DFT results

## 4H-carborundum, Mo_Si, quasicubic Si position in the 4H lattice, charge q = +1, 1 unpaired e⁻, free-carrier scattering omitted, defects at 1E20/cm3
r2SCAN + T-matrix and Boltzmann transport results
remark: this method missed its lab check on dopants that give free carriers; the defect's scattering is probably a little low; leaves out scattering by the defect's spin or reorientation; rough, as its electronic state depends on the k-points
average inverse phonon lifetime due to defects at 2 THz: 0.93 ns⁻¹
average inverse phonon lifetime due to defects at 3 THz: 10 ns⁻¹
average inverse phonon lifetime due to defects at 4 THz: 270 ns⁻¹
average inverse phonon lifetime due to defects at 6 THz: 200 ns⁻¹
average inverse phonon lifetime due to defects at 8 THz: 110 ns⁻¹
average inverse phonon lifetime due to defects at 12 THz: 84 ns⁻¹

## IGZO (ZnInGaO4) in R3m, K_In, ordered model, q = -2, n_def = 1×10²⁰ cm⁻³, without phonon-carrier scattering
HSE06 (partly with r2SCAN force constants) + T-matrix and Boltzmann transport results
remark: the same calculation in r2SCAN missed its lab check on dopants that give free carriers; the defect's scattering is probably a little low; the real, disordered material conducts heat much less well
average inverse phonon lifetime due to defects at 0.5 THz: 0.027 ns⁻¹
average inverse phonon lifetime due to defects at 1 THz: 0.37 ns⁻¹
average inverse phonon lifetime due to defects at 1.5 THz: 1.7 ns⁻¹
average inverse phonon lifetime due to defects at 2 THz: 4.2 ns⁻¹
average inverse phonon lifetime due to defects at 3 THz: 48 ns⁻¹
average inverse phonon lifetime due to defects at 4 THz: 46 ns⁻¹

## aluminium nitride (AlN), Cr_i, q = +3, S = 3/2, without phonon–carrier scattering, n_def = 1×10²⁰ cm⁻³
PBEsol (partly with r2SCAN force constants) + T-matrix and Boltzmann transport results
remark: the same calculation in r2SCAN missed its lab check on dopants that give free carriers; the defect's scattering is probably a little low; leaves out scattering by the defect's spin or reorientation
average inverse phonon lifetime due to defects at 2 THz: 1.5 ns⁻¹
average inverse phonon lifetime due to defects at 3 THz: 17 ns⁻¹
average inverse phonon lifetime due to defects at 4 THz: 150 ns⁻¹
average inverse phonon lifetime due to defects at 6 THz: 140 ns⁻¹
average inverse phonon lifetime due to defects at 8 THz: 170 ns⁻¹
average inverse phonon lifetime due to defects at 12 THz: 220 ns⁻¹

## zinc(II) oxide (ZnO), Br_O, +1 charge state, 1 × 10²⁰ defects per cm³, excluding phonon scattering by free carriers
PBEsol (partly with r2SCAN force constants) + T-matrix and Boltzmann transport results
remark: the same calculation in r2SCAN missed its lab check on dopants that give free carriers; the defect's scattering is probably a little low; the longest shear waves are probably too slow
average inverse phonon lifetime due to defects at 0.5 THz: 0.028 ns⁻¹
average inverse phonon lifetime due to defects at 1 THz: 0.74 ns⁻¹

## monoclinic zirconium oxide in P21/c, O vacancy, neutral defects on four-coordinate oxygen sites, 1 × 10^20 per cm³
HSE06 (partly with r2SCAN force constants) + T-matrix and Boltzmann transport results
remark: the same calculation in r2SCAN missed its lab check; the host's anharmonic force constants fit less well than usual; a lower structure may have been missed; this charge state may not be the stable one
average inverse phonon lifetime due to defects at 1.5 THz: 0.56 ns⁻¹
average inverse phonon lifetime due to defects at 2 THz: 1.8 ns⁻¹
average inverse phonon lifetime due to defects at 3 THz: 11 ns⁻¹
average inverse phonon lifetime due to defects at 4 THz: 24 ns⁻¹
average inverse phonon lifetime due to defects at 6 THz: 28 ns⁻¹
average inverse phonon lifetime due to defects at 8 THz: 29 ns⁻¹